Calculated properties

We ran HSE06-D3(BJ)//r2SCAN+rVV10 with a CCSD(T) cluster correction on the etch step (*O)2SiF2 + HF(g) + H2O(g) → (*O)SiF3 + *OH + H2O(g) (HF breaking the Si-O back bond, with H2O as the proton's relay; once the site has reacted with 2 HF) on adsorbate-free α-quartz SiO2(0001) terminated by siloxane bridges (1.44 nm² surface cell) (remark: not checked against measurements) and found that its co-adsorption energy of both molecules before reaction (negative if bound) is -0.73 eV, its reaction energy (from the separated reactants to the separated products) is -0.25 eV and its reaction energy (from the separated reactants to the adsorbed products, before desorption) is -0.79 eV.